| compound | symmetry | system | method | result |
|---|---|---|---|---|
| Re2MoSe4 | P1 | W substituting for Re (site 2 of 4), 1 in 8 | PBEsol | substitution energy 0.1 eV |
| ordered Ge0.25Sn0.25Si0.5O2 | P2/m | - | r2SCAN | energy of formation -2.3 eV/atom |
| trirutile Ta2MgO6 | - | (001) surface, 9.2 Å film | PBEsol | surface energy 2.1 J/m2 |
| HfSnSe4 | C2/m | sheet, 2 layers | PBE | density of states within about 0.2 eV of the Fermi level 0.214 states/eV per atom |
| BiSb3Se2Te4 | Cm | nanosheet, 2 layers | PBE+D3(BJ) | hole mass (harmonic mean over directions) 0.292 m_e |
| ZrTiSi4 | F222 | (110) surface, 8.6 Å film | PBE | mean distance to the nearest neighbour 2.543 Å; distance between the film's outermost nuclei 7.728 Å; shortest distance between two atoms 2.449 Å |
| In3AgAu7Ni5 | Amm2 | Al substituting for In (next to 10 Au and 2 Ni), 1 in 6 | PBEsol | lattice constant a 9.018 Å; lattice constant b 5.602 Å; lattice constant c 9.764 Å; mean distance from the doped site to its 12 nearest neighbours 2.797 Å; change in volume per atom -1.262 % |
| Pd2SrAs2 | I4/mmm | (100) surface, 4.4 Å film | MACE-MPA-0 (machine-learned potential) | surface energy 0.7 J/m2 |